Calculated properties

[r2SCAN meta-GGA] monoclinic Cs3K3Br2ClI3 (Cm): static dielectric constant = 5.3
[DFT (PBEsol)] alpha-PbBiVO5, at p = 10 GPa: static dielectric constant = 26.5
[DFT (PBEsol)] triclinic MgZnSeS (P1), +2.4% biaxial strain parallel to (001), zero out-of-plane strain: static dielectric constant = 10.3
[DFT (PBEsol)] rhombohedral BaSb2Al2O7 (R32), -1.2% uniaxial strain parallel to [11-20]: static dielectric constant = 9.3
[DFT (PBEsol)] tetragonal Zn2SnS4 (I-4), at the lattice parameters of Zn2SnSe4 (remark: doubtful): static dielectric constant = 10.3
[DFT (PBEsol)] orthorhombic Y4S3O4 (Amm2): static dielectric constant = 17.9
[DFT (PBEsol)] monoclinic K3CuAg2C6 (C2/m) (remark: doubtful: it relaxed to a cell whose proportions differ from the given one's by over 8%): static dielectric constant = 6.1
[r2SCAN meta-GGA] AlSb (aluminium antimonide), +1.5% (110) biaxial strain: static dielectric constant = 11.8 [expt.: unstrained AlSb (F-43m): static permittivity = 11 (300 K)]
[DFT (PBEsol)] monoclinic MgZn3Se4 (Pm): static dielectric constant = 9.4
[DFT (PBEsol)] tetragonal LiBiOSe (P4/nmm), -0.75% (001) biaxial strain: static dielectric constant = 51.1
[r2SCAN meta-GGA] tetragonal Cs3RbS2 (P-4m2), at p = 1 GPa: static dielectric constant = 6.2
[r2SCAN meta-GGA] hexagonal Al5C3N (P63mc), +2% (0001) biaxial strain: static dielectric constant = 15.1